Calculated properties

Q: What does DFT (r2SCAN) give for AlF6Ir in No. 148?
A: The bulk modulus B_0 is 53 GPa.

Task: estimate the DFT (r2SCAN) result for AgRh4Sb3Sr2 in No. 115.
Answer: bulk modulus B_0 104 GPa

Task: estimate the DFT (r2SCAN) result for Cu2MnS4Sb in No. 121.
Answer: bulk modulus B_0 66 GPa

Task: estimate the DFT (r2SCAN) result for ScTi2Mn9 in R-3m.
Answer: bulk modulus B_0 69 GPa

Q: What does DFT (r2SCAN) give for GeInPt in No. 12?
A: The bulk modulus B_0 is 114 GPa.

Task: estimate the DFT (r2SCAN) result for C4Sc2TaW in No. 10.
Answer: bulk modulus B_0 258 GPa

Q: What does DFT (r2SCAN) give for Ga2Nb2Zr in No. 127?
A: The bulk modulus B_0 is 155 GPa.

Task: estimate the DFT (r2SCAN) result for LaMg4Ru in No. 51.
Answer: bulk modulus B_0 45 GPa

Task: estimate the r2SCAN+rVV10 result for C2H5Cl3O in No. 29.
Answer: bulk modulus B_0 9 GPa

Q: What does DFT (r2SCAN) give for Pt3Zn4 in R-3m?
A: The bulk modulus B_0 is 155 GPa.

Task: estimate the DFT (r2SCAN) result for La6In2CO in Fm-3m.
Answer: bulk modulus B_0 65 GPa

Q: What does DFT (r2SCAN) give for FeGa4Rh5 in No. 123?
A: The bulk modulus B_0 is 212 GPa.